Calculated properties

Crystal  Symmetry  Case  Theory  Remark  Result
amorphous Ga-Zn oxide (Ga:Zn = 1:2)  -  O atom (bonded to 2 Ga and 1 Zn; 2.81 Å from the defect) at an O vacancy (charge +2; the missing O was bonded to 1 Ga and 3 Zn; nearest metals Zn at 2.5 Å, Zn at 2.7 Å, Zn at 2.8 Å, Zn at 2.9 Å and Ga at 3.0 Å)  HSE06 on r2SCAN geometries  such values missed their lab check; a learned potential made the glass; includes a lasting rearrangement of the glass; the sign means little, as η is near 1  NQCC C_Q for ¹⁷O 4.92 MHz
hydroxylated α-Al2O3(0001), with 15.3 bridging OH per nm²  -  C atom (in a molecule with no bond to the surface; bonded to O and 2 C; one of 2 alike) of intact adsorbed acetylacetone (enol), coverage 0.73 per nm²  PBEsol ΔSCF on r2SCAN+rVV10 geometries  not checked against measurements; less sure, as electrons probably drifted into a level that the hole pulls down  core-level C 1s binding-energy shift relative to C bonded to O and 2 C in gaseous Hacac, C-O 1.25 Å, C-C 1.43 to 1.50 Å -1.02 eV
the aqueous cleavage of the In-O bond of In(OH)2(H2O)-OIn(OH)2(H2O) (a cluster model of In2O3) by H2SO4  -  3 further explicit waters, etchant at 1 mol/L, its parts already together, a path on which the metal first binds the new group  ωB97M-V/C-PCM//B3LYP-D4  this method missed its lab check; includes the metal's uptake of water; the metal may hold too few waters; forms with a further bridge, which can be much lower, were left out  free energy of the pre-reaction complex with respect to the isolated reactants at 25 °C -155.2 kJ mol⁻¹; free energy of the In–O bond-forming transition state TS1 relative to the isolated reactants at 25 °C -147.8 kJ mol⁻¹; Gibbs free energy of the intermediate (bond intact, new non-water ligand on the metal) relative to the separated reactants at 25 °C -187.1 kJ mol⁻¹; free energy of the second transition state (In–O bond breaking) relative to the isolated reactants at 25 °C -136.1 kJ mol⁻¹; ΔG of the product complex vs. separated reactants (25 °C) -151.9 kJ mol⁻¹
AlP (F-43m) with Ge on 3.12% of the P sites (7.6×10²⁰ cm⁻³)  -  periodic array of neutral dopants, at the undoped r2SCAN lattice, site symmetry -43m, no spin-orbit coupling  HSE06 on r2SCAN geometries  not checked against measurements; another form is close in energy, and other methods may prefer it; its carriers are neither clearly free nor bound; the valence band edge is ill-defined  computed lowest minority-spin in-gap impurity band centre, E − E_VBM 0.08 eV; computed low-energy edge of the first minority-channel impurity band in the forbidden gap, referenced to the valence band edge 0.05 eV; computed top of the lowest minority-spin impurity band in the gap above the valence band edge 0.53 eV; fractional occupancy of the lowest in-gap impurity band in the minority spin channel 100 %; localisation on the Ge atom of the lowest minority-spin in-gap impurity band 36 %; percentage of the lowest-energy minority-spin dopant-induced gap band residing on atoms next to germanium 20 %
MoP  P-6m2  dissolved Mn, rich limits set by the pure elements or spontaneous vacancies, ignoring other compounds  optB86b-vdW on r2SCAN geometries  not checked against measurements  equilibrium interstitial diffusion activation energy Q in the Mo-rich limit, measured from its lowest-energy site 4.07 eV; equilibrium interstitial diffusion activation energy Q in the P-rich limit, measured from its lowest-energy site 5.45 eV
cleavage of Si(SiH3)F2-H at the Si-H bond by HF in the presence of H3O⁺ in aqueous solution, as a model of silicon  -  associative reaction path, 1 M etchant as a preformed complex, 3 added explicit waters  ωB97M-V/SMD//B3LYP-D4  this method missed its lab check  free energy of the pre-reaction complex with respect to the isolated reactants at 25 °C 31.0 kJ mol⁻¹; free energy of the adduct intermediate relative to the isolated reactants at 25 °C 35.4 kJ mol⁻¹; Gibbs free energy ΔG at 25 °C of the second transition state, in which the Si–H bond breaks and hydrogen is transferred, referenced to infinitely separated reactants 66.7 kJ mol⁻¹; ΔG of the product complex vs. separated reactants (25 °C) -81.9 kJ mol⁻¹
c-boron nitride  -  B monovacancy paired with Ca incorporated on the B sublattice (V_B–Ca_B), in the most stable geometry along its diffusion pathway  GGA-PBEsol  not checked against measurements  relaxation volume for q = -4, E_F at the VBM 19.4 Å³; ΔV_rel (q = -4, E_F = E_C) 17.6 Å³
SiO2 (silicon(IV) oxide)  -  primary knock-on silicon atom, low-quartz structure, struck atom bound to 4 O, 0 K box of 180 atoms, launched with 46.9 eV of kinetic energy ca. 3° off the [0001] direction and 42° off a direct hit on a bonded atom, O lying 4.3 Å ahead at a lateral offset of 0.9 Å, one simulation  r2SCAN molecular dynamics  -  time to peak potential energy 73.8 fs; recoil atom displacement at peak potential energy 5.61 angstrom; O–O distance of closest approach in the simulation cell 1.32 angstrom; minimum O–Si distance reached in the cell 1.26 angstrom; Si–Si distance of closest approach in the simulation cell 1.83 angstrom
baddeleyite-type hafnium(IV) oxide  -  O monovacancy paired with N incorporated on the O sublattice (V_O–N_O), O sites: CN = 3 to Hf, d_avg = 2.08 Å, and CN = 3 to Hf, d_avg = 2.08 Å, M = 0 μB (q = +3), 1 μB (q = +2), metastable at q = +2  DD-r2SCAN  one charge is never the lowest (negative U); the host also self-traps holes; such barriers missed their lab check, and real ones can be far lower  E_b,p (classical, CC diagram, q = +2 before capture) 1.94 eV; non-radiative hole-capture barrier by Marcus theory, starting from charge state +2 1.65 eV
rhombohedral perovskite lanthanum aluminium oxide  -  B incorporated on the O sublattice (B_O), using elemental reference phases for the atomic chemical potentials  HSE  an unsure finite-size correction; not checked against measurements  formation energy ΔE_f with the Fermi level at the center of the bandgap 6.98 eV; thermodynamically stable charge state at E_F = E_VBM + E_g/2 5 e; defect formation energy of the +5 charge state for E_F at the valence band edge -6.72 eV
defect-free O site near the interface of Si4O5N2 on the Si(001) substrate  -  0.5 Å into the amorphous Si4O5N2 from interface 2, total charge +1, reaction: H in a bond of the channel → H on the interface's O  HISS  one path at one site in one model; not checked against measurements  energy barrier from the initial state to the transition state 1.74 eV; back-reaction barrier, E_b,rev 1.19 eV; reaction energy ΔE_r (E_FS − E_IS) 0.55 eV
bixbyite Y2O3(111) with 3.1 O nm⁻² substituted by S, starting from the clean surface  -  reaction O(surface) + 1/2 S2(g) → S(surface) + 1/2 O2(g), cell area 1.94 nm²  RPBE//r2SCAN+rVV10  not checked against measurements  avg. reaction energy, zero to current coverage 1.67 eV
vacancy-compensated La-doped ZrO2 in the antipolar Pbca structure, 12.5% La on cation sites, 3.12% V_O on O sites  -  epitaxially strained to the (001) plane of the polar phase at 0% biaxial strain, in its own lowest-energy orientation, single Zr28La4O62 SQS  r2SCAN+rVV10  -  CN_eff(La) 7.1; mean La bond length 2.428 angstrom; CN_eff(Zr) 6.5; mean Zr bond length 2.148 angstrom; CN_eff(O) 3.3; mean O bond length 2.163 angstrom
gas-phase ligand-exchange reaction BBr3 + BCl3 → BBr2Cl + BBrCl2  -  -  r2SCAN-D4//ωB97X-D3(BJ)  not checked against measurements  298 K reaction enthalpy 0.3 kJ mol⁻¹
bixbyite In2O3  Ia-3  Al on In's site next to Ga on In's site, charge +1, spin 1/2, on the In site with 6 O at a mean 2.18 Å and the In site with 6 O at a mean 2.19 Å, about C1 symmetry, nucleus: In with 6 O at 2.12 to 2.22 Å, 2.22 Å from the atom with the most spin  PBEsol on HSE06 geometries  the isotropic part lacks core polarization  Fermi contact hyperfine parameter a of ¹¹⁵In -98.6 MHz; axial component of the ¹¹⁵In hyperfine tensor, (A∥ − a_iso)/2 -2.24 MHz
Cl2 on an initially clean (10-10) surface of AlN  -  not dissociated, surface concentration 1.08E14 cm-2  r2SCAN+rVV10  at best metastable, as a reacted form is lower in r2SCAN+rVV10  surface preparation energy (distortion to the adsorption geometry) 0.19 eV; deformation energy of the adsorbate 0.44 eV; adsorbate-slab interaction energy, excluding deformation energies -1.91 eV; E_c^nl contribution to E_ads -0.17 eV; ΔZPE of adsorption 0.02 eV; highest adsorbate harmonic frequency 371 cm-1
TiO2(101) (anatase, clean surface)  -  surface O atom (bonded to 2 Ti, and to Cl of the adsorbate; 0.1 Å above the adsorbate-free surface's top heavy atom) beside reacted ClF3 (split into ClF2 (on O) and F (on Ti)), θ = 0.86 nm⁻²  r2SCAN ΔSCF on r2SCAN+rVV10 geometries  its lab check passed, but had no case like this; other products may be lower  O 1s binding energy (referenced to the vacuum level of the adsorbate-free surface, calibrated to one measured line) 536.49 eV; ΔBE(O 1s) vs. the substrate peak 0.91 eV; O 1s initial-state shift vs. the substrate line 0.66 eV; relaxation contribution to the O 1s chemical shift with respect to the substrate peak 0.25 eV
the reaction MoI4* → MoI3* + I* on Mo(110) precovered with 14.3 Al per nm²  -  1.12 nm² cell  harmonic transition-state theory on rev-vdW-DF2  this method missed its lab check on clean surfaces' barriers; may be too fast, as any rise to the separated fragments isn't counted  log10 of the forward rate coefficient in s⁻¹ at 200 °C 9.5; log10 of the forward rate coefficient in s⁻¹ at 300 °C 10.0; log10 of the forward rate coefficient in s⁻¹ at 400 °C 10.4; log10 of the reactive sticking probability at 300 °C 0.0
protonolysis reaction MoI4(g) + H2O2(g) → Mo(OOH)I3(g) + HI(g)  -  -  ωB97M-V//ωB97X-D3(BJ)  this method missed its lab check on transition metals' reaction enthalpies  298 K reaction enthalpy 0.2 kJ mol⁻¹; molar Gibbs energy change on reaction at 100 °C and a pressure of 1 bar -1.1 kJ mol⁻¹; molar Gibbs energy change on reaction at 200 °C and a pressure of 1 bar -2.2 kJ mol⁻¹; molar Gibbs energy change on reaction at 300 °C and a pressure of 1 bar -3.4 kJ mol⁻¹; molar Gibbs energy change on reaction at 400 °C and a pressure of 1 bar -4.9 kJ mol⁻¹
N_O defect near the interface between amorphous Al2O3 and the amorphous InGaZn4O7 beneath it  -  d_int = 6.4 Å (in a-InGaZn4O7, from interface #1)  HISS  one site in one model; shallow levels aren't counted; a nearby site is lower; a lower state of another sort isn't counted; includes a wider rearrangement of the stack; a more oxidized form may be more stable  thermodynamically stable charge state with E_F at the valence band maximum of amorphous InGaZn4O7 5 e
bare β-Ga2O3(010)  -  C atom (bonded to 3 H and Si; C-Si 1.88 Å) of intact adsorbed SiMe2(NMe2)2, coverage 0.73 per nm²  HSE06 ΔSCF on r2SCAN+rVV10 geometries  its lab check passed, but had no case like this; the surface is metastable, as it has a lower form; at best metastable, as a reacted form is lower  C 1s binding energy (referenced to the vacuum level of the adsorbate-free surface, calibrated to one measured line) 291.13 eV
near-interface oxygen interstitial in SiO2/4H-SiC(1-100)  -  located 0.1 Å inside the amorphous SiO2 layer from interface 2, coordinated by 3 Si at charge +2 and by 2 Si at charge -2, Fermi level set to the 4H-SiC VBM, chemical potential from the O2 molecule  r²SCAN  one site in one model; includes a wider rearrangement of the stack; the defect moves or rebonds away from this site; its depth differs with its charge; not checked against measurements  formation energy of the defect with charge q = +2 -2.62 eV
CuAl2  I4/mcm  free-standing 0.8 nm thick (100) film, 8 atomic layers, both faces Al-terminated and cut 1.09 Å above the next Al layer, with 3.5 Cl atoms/nm² adsorbed in an ordered layer on the top face, 300 K, current along [001]  PBEsol on rescaled r2SCAN geometries  not checked against measurements  ballistic-limit G/W (chemical potential shift Δμ = -0.2 eV) 8.01 G₀/nm; ballistic-limit G/W (chemical potential shift Δμ = -0.1 eV) 7.87 G₀/nm; ballistic-limit G/W (chemical potential shift Δμ = +0.1 eV) 7.54 G₀/nm; ballistic-limit G/W (chemical potential shift Δμ = +0.2 eV) 7.36 G₀/nm
reaction Ru(MeCp)2* → Ru(cyclo[C(CH2)CHCHCHCH])(MeCp)* + H* on Ru(0001)  -  -  harmonic transition-state theory on rev-vdW-DF2  this method missed its lab check on barriers; an adsorbate's ring lies on the surface, and has nearly left its metal  log10 of the reverse rate constant in s⁻¹ at 300 °C, per site at unit coverages -7.2